Calculated properties

Within r²SCAN, the Al-Cl complex formed by replacing two Cu atoms with one Al and one Cl in Cu (Fm3̄m, cubic) (108-site cell, d_pair = 4.46 Å, site-to-site distance 4.37 Å, 2 host neighbors in common) is found to have a relaxation volume change ΔV_rel on pairing of 0.0 Å³, a maximum host-atom displacement of 0.10 Å, a net Bader charge of aluminum of 1.77 e, a nearest Al–Cu separation of 2.52 Å, a distance of the aluminum atom from its nominal lattice position of 0.02 Å and a net Bader charge of chlorine of -0.61 e.